Calculated properties

* orthorhombic vanadium(III) phosphate [#63], (011) surface: r²SCAN+U+rVV10 specific surface energy 1.32 J/m2
* eta-TiNi3 [#194], (0001) surface, spin-unpolarized: r²SCAN specific surface energy 2.43 J/m2
* orthorhombic Ra2Y2O5 [#55], (010) surface: r²SCAN specific surface energy 0.55 J/m2
* G-phase Ti6Co7Al16, (211) surface: r²SCAN specific surface energy 2.14 J/m2
* rhombohedral Ag3BiSe3 [#161], (01-12) surface: r²SCAN+rVV10 specific surface energy 0.43 J/m2
* monoclinic CoAlSi [#11], (010) surface, spin-unpolarized: r²SCAN specific surface energy 1.70 J/m2
* hexagonal Ni4Si5 [#194], (20-29) surface, spin-unpolarized: r²SCAN (remark: perhaps lowered by a distortion) specific surface energy 1.63 J/m2
* tetragonal Ta4Fe4Si7 [#139], (100) surface: r²SCAN specific surface energy 2.11 J/m2
* orthorhombic CuHg2Te3 [#44], (010) surface: r²SCAN specific surface energy 0.23 J/m2
* orthorhombic ZrSn15O32 [#69], (211) surface: r²SCAN specific surface energy 1.70 J/m2
* LiPd2Sn [Fm-3m], (331) surface: r²SCAN specific surface energy 1.01 J/m2
* beta-CsBiS2, (100) surface: r²SCAN+rVV10 specific surface energy 0.28 J/m2
* Pd4GeSi [Pnma], (102) surface: r²SCAN specific surface energy 1.47 J/m2
* SrCu2As2 [I4/mmm], (105) surface: r²SCAN specific surface energy 0.56 J/m2
* Hf3ZrN4 [P63/mmc], (10-12) surface: GGA-PBEsol specific surface energy 2.19 J/m2
* tetragonal TaFe2B2 [#139], (103) surface: r²SCAN specific surface energy 2.98 J/m2